r²SCAN gives the (001) surface of MnWO4 (space group P2/c) (5.0 Å film) a net spin moment of 0.83 μ_B/atom.
PW91 gives the (100) surface of Na5Cl3I2 (space group C2/m) (12.3 Å film) a theoretical direct gap E<sub>g</sub>,dir of 3.898 eV.
AM05 gives ZrTi<sub>3</sub>N<sub>4</sub> (space group Pm-3m) an electronic density of states near the Fermi level (within about 0.4 eV) of 0.408 states/eV per atom.
rev-vdW-DF2 gives a neutral V<sub>Mg</sub> center (site 2 of 3) in MgSnO<sub>2</sub> (space group Pm) (periodic cell with 24 atoms) a mean outward NN displacement Δr around the defect of 0.207 Å and a maximum displacement of a host atom from its unrelaxed position of 0.888 Å.
WC gives a (001) film of LaTe (about 10 Å thick, with Y for the outermost La) an electronic density of states near the Fermi level (within about 0.2 eV) of 0.535 states/eV per atom.
GGA-PBE predicts that the (001) face of rock-salt LiBr (13.8 Å thick film) has a surface energy γ of 0.10 J/m^2.
PET-OMat-S (machine-learned potential) predicts that an Al<sub>Zn</sub> center in CeAgZnAs<sub>2</sub> (space group P3m1) (1 out of 6) has a substitution energy of 0.25 eV.
HSE06@PBE predicts that the (010) face of orthorhombic ZnAs (11.0 Å thick film) has an electron affinity of 3.85 eV.
r²SCAN predicts that a free-standing 2D crystal of CdI2-type PtSe<sub>2</sub> (1-layer) has an electron affinity of 4.41 eV.
In the lab, Ta (Im-3m) shows a mean surface energy of 2.5 J/m² (solid-vapor, at the melting point). GGA-PBEsol gives the (110) face of bcc Ta (4.7 Å thick film) (remark: doubtful: it includes the strain energy of another functional's geometry) a surface energy γ of 2.61 J/m^2.
GGA-PBEsol predicts that a neutral V<sub>Ti</sub> center (site 3 of 3) in TaTi<sub>3</sub>Si<sub>4</sub> (space group Pmmm) (periodic cell with 32 atoms) has a mean outward NN displacement Δr around the defect of -0.073 Å and a maximum displacement of a host atom from its unrelaxed position of 0.118 Å.
HSE06@PBE predicts that GeSi3 (space group P2/m) has a theoretical band gap of 0.77 eV.